1. φ-AgIn2, Sc(Ag) center, 1 in every 8 substituted: DFT (PBEsol) energy of substitution -0.42 eV
2. Pd3PtTi4 in Fmm2: DFT (PBEsol) theoretical VBM–CBM gap 0.00 eV
3. CuMg4Ni2Pd in C2/m: DFT (PBEsol) volume 14.5 A^3/atom
4. Co6Fe4NiPd5 in P-1: HSE06 hybrid DFT average DOS within approximately ±0.4 eV of the Fermi level 0.316 states/eV per atom, spin polarization near EF -27.99 %, largest on-site spin moment 3.256 μ_B
5. AlCuIrTi in F-43m, (1 1 0) surface, thickness t = 10.7 Å: r2SCAN meta-GGA surface energy per unit area 1.88 J/m²
6. Al5Ni2Pt2Rh in P4/mmm, (1 1 0) surface, thickness t = 4.2 Å: DFT (PBEsol) workfunction 4.91 eV
7. CaFH2Rb in P4/mmm, Ba(Rb) center, 1 in every 6 substituted: AM05 (remark: doubtful) net magnetic moment of the simulation cell (spin only) 0.332 μ_B, largest on-site spin moment 0.018 μ_B
8. AlO6SbZn2 in R3: r2SCAN meta-GGA volume 10.0 A^3/atom